Computed values

Formula & System & Functional & Remark & Activation barrier from the separately adsorbed reactants [eV] \\
\hline
elementary step CH2CH* + O* → C2H2* + OH* on Pt(111) & - & optB88-vdW//rev-vdW-DF2 & the same calculation in rev-vdW-DF2 missed its lab check & 1.25 \\
elementary step CH2C* + O* → CHC* + OH* on Ir(111) & - & rev-vdW-DF2 & this method missed its lab check & 1.61 \\
elementary step CHC* + O* → C2* + OH* on Co(0001) & - & optB88-vdW//rev-vdW-DF2 & the same calculation in rev-vdW-DF2 missed its lab check & 1.58 \\
reaction Ni(iPr-amd)* + H* → Ni* + HiPr-amd* on Si-terminated NiSi2(111) & HiPr-amd: N,N'-diisopropylacetamidine, iPr-amd: N,N'-diisopropylacetamidinate & rev-vdW-DF2 & this method missed its lab check; a much lower path may exist & 1.63 \\
reaction TiCl4* + SiI3* → TiCl3* + SiClI3* on Si-terminated TiSi(210) (axes b < c < a) & - & optB88-vdW//rev-vdW-DF2 & the same calculation in rev-vdW-DF2 missed its lab check; an adsorbate has partly split; close to its periodic image, so may depend on the cell's size; only an estimate, as no saddle converged & 1.57 \\
the reaction Al(N(CH3)2)3* + Ti(CH3)Cl3* → Al(N(CH3)2)3Cl* + Ti(CH3)Cl2* on Al-terminated γ-TiAl(110) & - & optB88-vdW//rev-vdW-DF2 & the same calculation in rev-vdW-DF2 missed its lab check & 1.08 \\
the reaction Rh(C2H4)2(acac)* + O* → Rh(CH3C(O)CHC(CH2)O)(C2H4)2* + OH* on Rh(111) & acac: acetylacetonate & RPBE//rev-vdW-DF2 & - & 1.05 \\
elementary step MoHF4* + H* → MoF4* + H2* on Mo(110) & - & rev-vdW-DF2 & this method missed its lab check; only an estimate, as no saddle converged & 1.78 \\
elementary step CH3CO* + O* → CH2CO* + OH* on Ru(0001) & - & r²SCAN+rVV10//rev-vdW-DF2 & the same calculation in rev-vdW-DF2 missed its lab check; the barrier may be too low, as DFT didn't follow the whole path & 1.54 \\
*Al(CH3)2ClF + *TaF4 → *Ta(CH3)F4 + *Al(CH3)ClF on Al-terminated Al3Ta(110) & - & r²SCAN+rVV10//rev-vdW-DF2 & the same calculation in rev-vdW-DF2 missed its lab check; the saddle is only one stage's, and another may be higher; the barrier may be too low, as DFT didn't follow the whole path; DFT didn't follow the whole path & 0.83 \\
the reaction Al(N(CH3)2)3* + ScBr3* → Al(N(CH3)2)3Br* + ScBr2* on Al/Sc-terminated Al3Sc(111) & - & RPBE//rev-vdW-DF2 & - & 1.28 \\
the reaction CH2CH* + O* → C2H2* + OH* on W(110) & - & r²SCAN+rVV10//rev-vdW-DF2 & the same calculation in rev-vdW-DF2 missed its lab check; a lower path, on which other bonds change too, may exist & 1.48 \\
the reaction Al(CH3)3Br* + TiBr3* → Al(CH3)2Br* + Ti(CH3)Br3* on Al-terminated Al3Ti(110) & - & rev-vdW-DF2 & this method missed its lab check; the program warned about an electronic state; close to its periodic image, so may depend on the cell's size; the saddle is only one stage's, and another may be higher; DFT didn't follow the whole path & 0.17 \\
H2O_ads + Cl_ads → HCl_ads + OH_ads over IrSi(011) with Si termination (cell axes b < a < c) & - & rev-vdW-DF2 & this method missed its lab check; only an estimate, as no saddle converged; the top lies below the separated reactants or products & 0.50 \\
H2* + Cl* → HCl* + H* on tetragonal MoSi2 (112), Si-terminated surface & - & r²SCAN+rVV10//rev-vdW-DF2 & the same calculation in rev-vdW-DF2 missed its lab check & 1.18 \\
reaction CuCl* + H* → Cu* + HCl* on Al-terminated θ-CuAl2(001) & - & optB88-vdW//rev-vdW-DF2 & the same calculation in rev-vdW-DF2 missed its lab check; a lower minimum lies just before the saddle & 1.70 \\